Q: What does r2SCAN with spin–orbit coupling give for Rb2Ce2CdSe6 in C2/m?
A: The energy separation of the spin-split valence bands is 0.00 meV, the coefficient α of the SOC-induced valence-band spin splitting is 0.00 eV Å, the magnitude of the conduction-band spin splitting is 0.00 meV and the conduction-band spin-splitting coefficient α is 0.00 eV Å.

Q: What does r2SCAN with spin–orbit coupling give for GaPO2S2 in P1?
A: The energy separation of the spin-split valence bands is 0.00 meV and the magnitude of the conduction-band spin splitting is 7 meV.